Simulation summary

Calculations on Ta3NbAl8 [P3m1] with LDA yield a theoretical bandgap energy of 0.00 eV.
With SevenNet-l3i5 (machine-learned potential), we obtain for NbBiSb<sub>2</sub>O<sub>10</sub> [Pm] a mean atomic volume of 14.7 Å³ per atom.
With PBEsol, we obtain for GaIn<sub>3</sub>N<sub>4</sub> [Pm] (ε<sub>biax</sub> = -1% in the (010) plane) an E<sub>strained</sub> − E<sub>unstrained</sub> of 2.382 meV atom⁻¹ and a mean in-plane stress (negative in compression) of -2.533 GPa.
With MACE-MPA-0 (machine-learned potential), we obtain for V<sub>2</sub>BiYO<sub>8</sub> [I-4] a C44 of 46.70 GPa, a VRH Poisson's ratio of 0.333, a polycrystalline longitudinal sound velocity of 5.950 km s⁻¹, a S-wave velocity of the polycrystalline material of 2.977 km s⁻¹ and a Θ<sub>D</sub> (elastic) of 425.1 K.